First-principles data

subsurface interstitial N under the Mo/Si-terminated tetragonal MoSi2(110) surface, 1.9 N atoms/nm², most stable site up to 2.15 Å deep | rev-vdW-DF2 (remark: a host atom moved far off its site) | largest displacement of a host atom 1.33 Å | strain energy of the host lattice 1.57 eV
interstitial sulfur beneath the stepped Rh(211) surface, S areal density 1.4 nm⁻², energetically preferred site between 2.15 and 4.3 Å deep | rev-vdW-DF2 (remark: metastable, as a structure with a displaced host atom lies lower) | largest displacement of a host atom 0.39 Å | strain energy of the host lattice 2.34 eV